[PET-MAD-S 1.6 (machine-learned potential)] ordered Mg0.2Cd0.2Hg0.6S (space group No. 160), (10-10) biaxial strain, ε = -3%: E_strain = 9.130 meV/atom, average of the two in-plane principal stresses (tension taken as positive) = -2.010 GPa
[HSE06] Na2HgSiS4 (space group No. 121): me* = 0.26 m_e